Calculated properties

With GGA-PBE, we obtain for LiZr2NiIn (Cmmm) (+1% biaxial strain in the (001) plane, other dimensions held) a density of states N(E) averaged over approximately EF ± 0.2 eV of 0.870 states/eV per atom, an energy relative to the unstrained structure of 1.472 meV/atom and an avg. in-plane stress (+ = tension) of 1.417 GPa.